First-principles data

Formula  System  Theory  Remark  Bond length C-H [Å]  Bond length C-C (to the adsorbate) [Å]
(101) facet of SiO2 in the α-cristobalite phase capped with 4.9 OCH3 per nm²  surface C atom (bonded to 3 H, and to C of the adsorbate; 1.6 Å above the adsorbate-free surface's top heavy atom) beside reacted AlMe3 (split into C2H6Al (on O) and C2H6 (with CH3 from the slab, with no bond to the surface)), adsorbed at an areal density of 0.61/nm²  r2SCAN+rVV10  other products may be lower  1.09  1.52